First-principles data

Formula  Case  Theory  Remark  ΔE_B(In 1s, initial state) with respect to the pristine-film In average [eV]  Initial-state ΔBE(In 1s) vs. the same atom without the defect [eV]
glassy InGaZnO4  In atom (bonded to 6 O; 3.70 Å from the defect) at an O vacancy (charge +2; the missing O was bonded to 3 In and 1 Zn; nearest metals In at 2.1 Å, Zn at 2.2 Å, In at 2.4 Å, In at 2.9 Å and Ga at 3.0 Å)  r2SCAN meta-GGA  not checked against measurements; a learned potential made the glass; without the cell's charged background, about 0.2 eV higher per unit of positive charge; with the core hole its sign may differ  0.01  -0.02